Calculated properties

GGA-PBEsol predicts that F6MgW (#225) has a heat of formation of -2.69 eV per atom. GGA-PBEsol predicts that Br3I2In4Tl (#12) has a K_0 of 16 GPa. PBEsol+SOC predicts that Fe2GaMn (#225) (remark: not the ground state) has a magnetic moment of 0.51 Bohr magnetons per atom. DD-RSH-CAM gives FSeZn (#5) (biaxial ε_∥ = +0.8%, (001) plane) a calculated energy gap of 3.97 eV. MACE-MPA-0 (machine-learned potential) gives CoHf4Pd (#123) (remark: without LO-TO splitting) a highest Γ-point phonon frequency of 163 1/cm. DFT-LDA gives CaIrSn (#129) (biaxial ε_∥ = -1.5%, (001) plane) an electronic density of states near the Fermi level (within about 0.2 eV) of 0.527 states/eV per atom. HSE06 hybrid DFT gives cubic CaCl3Rb a calculated energy gap of 6.28 eV. WC predicts that Ni2AuCu3 (P4/mmm) (remark: doubtful: the average over energy may be far from the value at the Fermi level itself, and can even change the other way) has an electronic density of states near the Fermi level (within about 0.2 eV) of 0.711 states/eV per atom. r2SCAN+SOC predicts that MgZrAu2 (P63/mmc) has an electronic density of states near the Fermi level (within about 0.2 eV) of 0.403 states/eV per atom. HSE06@PBE gives CaMg2Sb2 (#164) (biaxial ε_∥ = +1%, (0001) plane) a calculated energy gap of 1.21 eV. HSE06 hybrid DFT gives ramsdellite-type O2Ti a lowest zone-center optical phonon frequency (negative if imaginary) of 47.93 1/cm. HSE06 hybrid DFT gives ordered Ba0.5Sr0.5As (#187) (at the lattice parameters of BaCaAs2) a calculated direct band gap of 1.131 eV.